Al7BN8 (Cm, monoclinic), Pt on the B site, an ordered alloy; r2SCAN with HSE06 band edges (remark: such peaks were too low in GaN); emission peak if radiative (electron capture at charge 0): 1.96 eV
a regular Ge-Ge bond near the interface of GeO2 on Ge(001) (model 2), 0.0 Å into the Ge from interface 1, total charge 0, reaction: Ge-Ge + H2O → Ge-OH + H-Ge; r2SCAN (remark: one path at one site in one model; the bonds that change differ from those named; not checked against measurements); energy of the initial state relative to the neutral site alone and H2O in the gas: -0.23 eV; energy of the transition state relative to the neutral site alone and H2O in the gas: 1.51 eV; energy of the final state relative to the neutral site alone and H2O in the gas: 0.51 eV
cyclo[CH(SiCl)CHCHCHCH](ads) on Ti5Si3(0001), Si/Ti-terminated; optB88-vdW//rev-vdW-DF2 (remark: the same calculation in rev-vdW-DF2 missed its lab check; the program warned about an electronic state; some starts fell apart, so it may be short-lived); formation energy (against HCl(g), SiH4(g), CH4(g) and H2(g)): 3.09 eV
one Pb atom on a free-standing 1H-MoTe2 sheet with an isolated Mo vacancy; RPBE on r2SCAN+rVV10 geometries (remark: the same calculation in r2SCAN+rVV10 missed its lab check); binding energy (at its deepest site, against the free atom, positive if bound): 2.30 eV; energy relative to the free atom (at the transition state for passing through): -0.82 eV; energy relative to an adatom on the pristine sheet (at its deepest site): -1.64 eV; energy relative to an adatom on the pristine sheet (at the transition state for passing through): -0.16 eV